crystal  space group  system  functional  remark  result
bare TiN(100)  -  reaction [C2H3O2]* + WF6 → F* + [C2H3O2]WF5* at a full inhibitor layer of acetic acid (bound by AcOH → C2H3O2* + ½ H2; 5.6 per nm²), less one molecule per cell,, 1.78 nm² cell  r²SCAN+rVV10  not checked against measurements; from a constrained structure, not a true saddle  transition-state energy relative to the separated reactants -0.64 eV; activation barrier from the adsorbed state 1.91 eV
Ru(0001) with adsorbed Ru(C2H4)  -  -  rev-vdW-DF2  this method missed its lab check  energy of formation from Ru(s), CH4(g) and H2(g) 2.27 eV
gas-phase reaction Zr(OMe)4 + H2O → Zr(OH)(OMe)3 + MeOH  -  -  transition-state theory on ωB97M(2)//PBE0-D3(BJ)  not checked against measurements; the saddle lies below the separated products; the reactants first form a complex; the barrier from the reactants' complex may be much higher  decadic logarithm of the rate per molecule (s⁻¹) at T = 200 °C with 100 Pa of the co-reactant 3.3; decadic logarithm of the rate per molecule (s⁻¹) at T = 300 °C with 100 Pa of the co-reactant 3.3; decadic logarithm of the rate per molecule (s⁻¹) at T = 400 °C with 100 Pa of the co-reactant 3.4
gas-phase dissociative electron attachment e⁻ + VEtCl3 → VCl3 + C2H5⁻  -  -  r²SCAN-D4//ωB97X-D3(BJ)  not checked against measurements  thermodynamic energy threshold E_thr at 0 K 2.26 eV
gaseous AlH2(vinyl)  -  name: dihydrido(vinyl)aluminium  ωB97M-V//ωB97X-D3(BJ)  -  positive-ion energy change on relaxing from the neutral's geometry -0.99 eV
anatase TiO2 supercell of 8 formula units with 2 Ga and 1 W substituting for Ti  -  stress-free, lowest-energy arrangement identified  GGA-PBEsol  the same calculation in r2SCAN+rVV10 missed its lab check; these methods wrongly put other TiO2 phases below rutile  ΔE vs. rutile -18.2 meV per formula unit
F + Te system (two neutral atoms in free space)  -  energy: CM frame, scattering: classical, potential: repulsive part, state: lowest found  scalar-relativistic LDA  not checked against measurements  σm at 100 eV 3.20 Å²; σm at 300 eV 1.96 Å²; σm at 1000 eV 0.961 Å²; σm at 3000 eV 0.448 Å²
rutile TiO2 with 1 Al for Ti and 1 Ta for Ti in 8 formula units  -  lowest arrangement found, (110) film clamped to the lattice of RuO2, space group Cm, the ideal rutile cell's axes a ≤ b  r²SCAN+rVV10  not checked against measurements; for one orientation of the dopants; the cell is polar, so this may be a frozen ferroelectric's response; undoped rutile TiO2 comes out much too soft; includes local shifts around the defects  P_ion (formal charges) 14.3 μC/cm2
InGaZnO4 quenched into the amorphous state at 3 K ps⁻¹  -  Zn atom (neighbours O at 1.94, 2.04 and 2.06 Å; nearest metal Ga at 2.88 Å; 1.97 Å from the defect) at an O vacancy (charge +1; the missing O was bonded to 1 In, 1 Ga and 2 Zn; nearest metals Ga at 1.9 Å, Zn at 2.0 Å, Zn at 2.3 Å, In at 2.5 Å and Zn at 3.0 Å)  LAK on r²SCAN geometries  a learned potential made the glass; this form is never the stable one in HSE06  s contribution to the local spin moment in the PAW sphere 0.030 electrons; p-orbital spin population in the atom's PAW sphere 0.033 electrons; d-orbital spin population in the atom's PAW sphere 0.009 electrons
lone W adatom on W(110) capped with one pseudomorphic Au monolayer  -  -  transition-state theory on r²SCAN+rVV10  not checked against measurements; a lower site may have been missed; the adatom is metastable, as it's lower once it enters or rearranges the surface; functionals disagree on its spin; the added element's arrangement is assumed  rate constant k_hop(25 °C) per path, easiest direction 2800 s⁻¹; rate constant k_hop(100 °C) per path, easiest direction 170000 s⁻¹; rate constant k_hop(250 °C) per path, easiest direction 1.9e+07 s⁻¹; rate constant k_hop(400 °C) per path, easiest direction 2.6e+08 s⁻¹
amorphous mixed oxide of indium, gallium and zinc in the atomic proportions 1:3:6  -  Ga atom (neighbours O at 1.80, 1.89 and 1.89 Å; H at 1.60 Å; nearest metal Zn at 3.04 Å; 1.6 Å from the defect) at an O vacancy holding two H (charge +2; as one H on metal and a hydroxyl; the missing O was bonded to 1 Ga and 3 Zn; nearest metals Ga at 1.7 Å, Zn at 2.0 Å, Zn at 2.1 Å, Zn at 2.4 Å and Ga at 3.3 Å)  HSE06 ΔSCF on r²SCAN geometries  not checked against measurements; a learned potential made the glass; includes a lasting rearrangement of the glass; without the cell's charged background, about 0.2 eV higher per unit of positive charge  XPS chemical shift ΔEb of the Ga 2p level relative to its mean in the defect-free film 0.73 eV
the gas-phase reaction GaCl(NH2)2 → Ga(NH2)2 + Cl  -  -  a collision-limit estimate on ωB97M(2)//PBE0-D3(BJ)  not checked against measurements  upper-bound log10 k(p→∞) at 200 °C, with k in s⁻¹ -32.5; upper-bound log10 k(p→∞) at 300 °C, with k in s⁻¹ -23.9; upper-bound log10 k(p→∞) at 400 °C, with k in s⁻¹ -17.9
Rb + Ag system (two neutral atoms in free space)  -  lowest-energy spin-unrestricted solution found  scalar-relativistic MP2  unlike r2SCAN's  twice the total spin projection (2S_z) at 0.45 Å 2; twice the total spin projection (2S_z) at 0.5 Å 0.00; twice the total spin projection (2S_z) at 0.6 Å 0.00; twice the total spin projection (2S_z) at 0.7 Å 0.00
3R-molybdenum disulfide  -  aluminum-for-molybdenum substitution  r²SCAN+rVV10 with HSE06 band edges  the carriers may be the host's own; this method missed its lab check on levels  zero-phonon line energy E_ZPL for capture of an electron by the defect with charge 0 1.05 eV; relaxation energy E_rel (electron capture, initial charge 0) 0.07 eV; spectral width of the emission at room temperature (e⁻ capture, initial q = 0) 0.14 eV
cassiterite (tin dioxide)  -  vacant tin site, charge -3, spin 1/2, about C1 symmetry, nucleus: O with 3 Sn at 2.07 to 2.08 Å, 2.61 Å from the atom with the most spin  PBEsol on HSE06 geometries  -  ¹⁷O Fermi contact term -8.03 MHz; ¹⁷O anisotropic hfi parameter (A∥ − a)/2 -16.3 MHz; e²qQ/h for ¹⁷O 5.04 MHz; integrated spin magnetization in the atom's Voronoi volume 0.100 electrons
gas-phase reaction RhF → Rh + F  -  -  PBE0-D3(BJ)  not checked against measurements; spin-orbit coupling is treated only roughly; a ground state's spin is unsure  bond strength as the dissociation enthalpy at T = 298 K 405.8 kJ mol⁻¹; ΔrS(298 K, 1 bar) 100 J/(mol K)
gas-phase ion-pair formation e⁻ + Hf(MeCp) → Hf⁺ + MeCp⁻ + e⁻  -  -  r²SCAN-D4//ωB97X-D3(BJ)  not checked against measurements; an atom's spin-orbit lowering may be too small  thermodynamic energy threshold E_thr at 0 K 9.24 eV
α-quartz silica  P3221  vacant oxygen site neighboring a vacant oxygen site, charge -1, spin 1/2, about C2 symmetry, nucleus: O with 2 Si at 1.59 to 1.66 Å, 3.27 Å from the atom with the most spin, mean of 2 alike  PBEsol on HSE06 geometries  -  ¹⁷O Fermi contact term -18.5 MHz; ¹⁷O anisotropic hfi parameter (A∥ − a)/2 -1.05 MHz; e²qQ/h for ¹⁷O -5.27 MHz; integrated spin magnetization in the atom's Voronoi volume 0.010 electrons
V_O defect in amorphous Ga2O3  -  180-atom supercell, sample 3  DD-PBE0 + transition-state theory with r²SCAN prefactors  a learned potential made the glass; not checked against measurements  Arrhenius Ea of defect diffusivity D, charge +2, 100–400 °C 1.62 eV; log10 of the diffusion pre-exponential factor D0 in cm²/s, charge state +2, 100 to 400 °C -1.9
the reaction Ni(Me-amd)* → Ni* + Me-amd* on Al/Ni-terminated NiAl(110)  -  Me-amd: N,N'-dimethylacetamidinate  rev-vdW-DF2  this method puts whole depositions too far uphill  reaction energy at infinite separation of the adsorbed species 0.23 eV
one silver atom on free-standing graphene with a six-atom hole (one ring) whose 6 rim atoms each carry one fluorine atom  -  -  RPBE on r²SCAN+rVV10 geometries  the same calculation in r2SCAN+rVV10 missed its lab check  E_ads at the most favorable site, referenced to the isolated atom, positive for binding -0.25 eV; ETS (through-sheet penetration, free atom = 0) 2.57 eV; lowest-energy-site energy with respect to an adatom on the pristine monolayer 0.01 eV; relative energy of the pass-through transition state (zero: adatom on pristine sheet) 2.33 eV
gas-phase reaction cyclo[CH2CHCHCH2CHCHCHCH] → cyclo[CH2CHCHCHCHCHCHCH] + H  -  -  ωB97M(2)//PBE0-D3(BJ)  -  enthalpy of reaction at 298 K 316.5 kJ mol⁻¹
amorphous In-Ga-Zn oxide (In:Ga:Zn = 4:1:1)  -  In atom (bonded to 6 O; 3.57 Å from the defect) at interstitial H (charge +1; as a hydroxyl; nearest metals In at 2.6 Å, Zn at 2.6 Å, In at 2.7 Å, In at 2.8 Å and Ga at 3.2 Å)  HSE06 on r²SCAN geometries  such values missed their lab check, which had only other elements; a learned potential made the glass  C_Q (e²qQ/h) of ¹¹⁵In 225 MHz
hydrogenated amorphous SiCN with 39 atomic percent hydrogen (simulated as Si36N22C28H54)  -  reaction Si-C + HCl → Si-Cl + H-C of one molecule with one Si-C bond, product geometry, one site chosen for a low TS energy (before reaction: bond length 1.92 Å, Si under attack bound to 2 N and 2 C, departing C bound to 1 H and 3 Si at 93°, 102° and 146° from the bond)  r²SCAN+rVV10  the glass is a bond-switching model  interatomic distance from the attacked Si center to the leaving-group C 3.11 Å; Si–Cl_mol distance at the attacked Si 2.10 Å; interatomic distance between the reacting molecule's Cl and the migrating H 4.01 Å; distance d(C–H) between the leaving and transferred atoms 1.10 Å